Computed values

Calculations on the reaction N2H4* → 2 NH2* on Ru(0001) precovered with 0.6 cymene per nm² (1.59 nm² cell, cymene: p-cymene) with rev-vdW-DF2 yield a TS bond distance of the cleaving N–N bond of 1.86 Å, an absolute value of the transition-state imaginary frequency, frozen slab of 410 cm^-1, a net charge on the adsorbate at the saddle point (Bader partitioning) of -0.12 e and a ΔE_ZPE‡ for the forward reaction of -0.10 eV.